DFT results

We ran DFT (r2SCAN) on vacancy-assisted Zr migration in Al$_{2}$Cu (I4/mcm) (on Al's site, paired with a vacancy of Al) and found that its magnetic moment of Zr at the transition state is 0.0 μB, its transition-state relaxation volume is 6.2 Å³, its minimum Zr-Cu distance at the transition state is 2.69 angstrom and its minimum Zr-Al distance at the transition state is 2.86 angstrom. We ran DFT (r2SCAN) on Zr on Al's site at the coherent twin boundary on (111) in Al3Sc (Pm-3m) and found that its μ(Zr) at the nearest site to the fault plane is 0.63 μB.